Compound	Space group	Method	Remark	ΔHf [eV/atom]
InRh₄NbMg₂	P4/mmm, no. 123	SCAN+rVV10	-	-0.67
PbHfS₃Te	P3m1, no. 156	vdW-DF2	-	-0.91
HfNbCN	P4/mmm	HSE06	doubtful: it includes the strain energy of another functional's geometry	-1.27
Al₂GaPAs₂	Immm, no. 71	vdW-DF3-opt2	-	-0.20
Hg5S2SeTe2	C2/m	LDA	doubtful: it includes the strain energy of another functional's geometry	-0.09
ordered PbSe₀.₅S₀.₂₅Te₀.₂₅	Cm, no. 8	PBEsol	-	-0.49
VMo₃	Cmcm, no. 63	MACE-MPA-0 (machine-learned potential)	-	-0.09
SnGeAs2	I-42d	PBEsol	-	0.14